r2SCAN meta-GGA run on Au2CuAgIn4Te8 [Amm2], +3% biaxial strain in the (001) plane finished: E_strain = 7.842 meV atom⁻¹, mean in-plane normal stress in the tension-positive convention = 1.281 GPa
r2SCAN+rVV10 run on AlNi₂Hf₂As [I4̄2d], uniaxial [001] strain of +2%, laterally clamped finished: E_strain = 5.117 meV atom⁻¹, uniaxial normal stress (compression negative) = 4.834 GPa
DFT (PBEsol) run on Ag₂CoSc₃ [P4/mmm], +0.75% (001) biaxial strain (remark: doubtful) finished: E_strain = 0.811 meV atom⁻¹
PET-OMat-S (machine-learned potential) run on In₄N₂AsSb [P4̄m2], uniaxial strain ∥ [100]: +0.5% finished: E_strain = 0.132 meV atom⁻¹, uniaxial normal stress (compression negative) = 0.329 GPa
vdW-DF2 run on BiSnSe₃ [R3̄], (0001) plane strained biaxially by +1.6%, remaining dimensions unchanged finished: E_strain = 3.771 meV atom⁻¹, mean in-plane normal stress in the tension-positive convention = 1.118 GPa
BLYP run on Ga₄BPAs₄ [Imm2], (100) plane strained biaxially by +2%, remaining dimensions unchanged finished: E_strain = 8.114 meV atom⁻¹, mean in-plane normal stress in the tension-positive convention = 2.728 GPa
SevenNet-l3i5 (machine-learned potential) run on B20 CrGe [P2₁3], uniaxial strain ∥ [111]: +1.5% finished: E_strain = 1.707 meV atom⁻¹, uniaxial normal stress (compression negative) = 2.690 GPa
PET-OMAD-S (machine-learned potential) run on Na4TeO5 [I4], +1% biaxial strain in the (110) plane, other dimensions held finished: E_strain = 0.848 meV atom⁻¹, mean in-plane normal stress in the tension-positive convention = 0.994 GPa